AlAu3(100) slab (Pm-3m) | r2SCAN meta-GGA | work function Φ: 5.0 eV
FeLiI4 (P-42c) | HSE06 hybrid DFT | calculated Eg^dir: 2.30 eV
BeHfC (P63/mmc) | rev-vdW-DF2 | formation energy: -0.6 eV per atom
zinc phosphorus triselenide (Zn2P2Se6) (R-3) | r²SCAN+rVV10 | net spin moment: 0.0 μB per atom